DFT results

amorphous InGaZnO4 (cooled at 270 K/ps), Ga atom (neighbours O at 1.82, 1.86 and 1.91 Å; nearest metal Zn at 2.87 Å; 2.62 Å from the defect) with the most spin in its sphere at an O vacancy holding one H (charge 0; as H on metal; the missing O was bonded to 1 In, 1 Ga and 2 Zn; nearest metals Ga at 1.8 Å, Zn at 2.1 Å, In at 2.4 Å, Zn at 2.6 Å and Ga at 2.6 Å) by HSE06 on r2SCAN geometries (remark: a learned potential made the glass; this form is never the stable one in HSE06) → s contribution to the local spin moment in the PAW sphere 0.060 electrons, l = 1 projected spin population in the atom's PAW augmentation sphere 0.089 electrons, net spin of d character in the atom's projector augmented-wave sphere 0.014 electrons